We ran r²SCAN on ScCo4In (F-43m) and found that its calculated E_gap is 0.00 eV.
We ran r²SCAN on a (112)-oriented TiFe4Co4ZnGa2 surface (I-4m2) and found that its work function Φ is 4.14 eV.
We ran r2SCAN+rVV10 on Ba9AgCd4Sb9 (Pmc2_1) and found that its net magnetization is 0.00 μ_B/atom.
We ran HSE on Ti2Ta3V3O16 (P1) and found that its calculated minimum vertical gap between the valence and conduction bands is 2.51 eV.
We ran r2SCAN+rVV10 on a (001)-oriented CdCr2Te3 surface (I-4m2) and found that its work function Φ is 4.95 eV.
We ran r2SCAN+U on TiOS (P2_13) and found that its ρ is 3.99 g/cc and its formation energy ΔEcp relative to the most competing phases is 106 meV/atom.
We ran GW (G0W0@r2SCAN) on Be2GeSiN4 (P-4m2) (start: r²SCAN) and found that its calculated E_gap is 5.35 eV.
We ran r²SCAN on Tl2BiInS4 (C2/m) (remark: without LO-TO splitting) and found that its highest phonon wavenumber at q = 0 (without LO–TO splitting) is 263 cm⁻¹.
When Hg2Ni3TeO8 (P4332) is calculated with r2SCAN+U, the modulus of rigidity is 29 GPa and the Young's modulus (Y) is 81 GPa.
We ran r²SCAN on a (10-11)-oriented SrLaY3Ge3O13 surface (P6_3) and found that its specific surface energy is 1.17 J/m2.
We ran HSE on NaGeBO3 (P6_3) and found that its calculated E_gap is 4.84 eV.
When Sb2O2(SO4) (C2/c) is calculated with r²SCAN, the ΔHf is -1.38 eV atom⁻¹.